With RPBE, we obtain for Ru grain-boundary diffusion in fcc Ir along the Σ5 (310)[001] symmetric tilt boundary (remark: the same calculation in r2SCAN missed its lab check) an energy of the substitutional Ru above the most stable state of Ru there of 0.00 eV and an energy of the Ru interstitial or interstitialcy above the most stable state of Ru there of 1.51 eV.